According to r2SCAN, with independent particles, TiMo₃N₄ (Fmm2, #42) has a film k at 365 nm of 2.25 and a film RI at 365 nm of 3.99.
According to the Boltzmann equation for a metal (r2SCAN, scaled by Ziman's formula, with PBEsol's spin-orbit correction), Cu₂ZnBeTe₄ (I-42m, #121) (spin-orbit: if heavy) has a r2SCAN Ziman electron-phonon resistivity at 77 K, SOC-corrected where applicable of 6.37 uOhm cm.
At the GGA-PBEsol level, Mg₂TiAlB₈ (P6/mmm, #191) shows an e-ph-limited resistivity at 300 K, minimised over current direction of 6.12 uOhm cm, a resistivity anisotropy ρ_max/ρ_min of 3.08, a phonon-limited electrical resistivity at 77 K from the Ziman formula of 0.17 uOhm cm, a relative temperature coefficient of the electron-phonon resistivity, d(ln ρ)/dT, at 300 K of 0.609 % per K, a Drude scattering time τ at 300 K of 27.3 fs and a plasma frequency (PBEsol) of 4.77 eV.
At the AMSET without the carriers' screening of phonons (r2SCAN's bands fitted to HSE06's, with spin-orbit coupling) level, ZrIBr (Cm, #8) (temperature: 900, bands: hse06, carriers: holes, doping: 19) shows a μh (AMSET, 900 K) of 187 cm²/Vs, an AMSET hole mobility along the second-best axis at 900 K of 278 cm²/Vs, a ratio of POP to total scattering rate for holes in the pristine crystal at T = 900 K of 65 %, an inverse hole lifetime due to polar phonons in the impurity-free crystal at 900 K of 9.1 per ps, an AMSET carrier mobility at a p-type doping level of 10¹⁹ cm⁻³ and T = 900 K of 77 cm²/Vs and an AMSET electrical conductivity at 900 K for a hole concentration of 10¹⁹ cm⁻³ of 124 S/cm.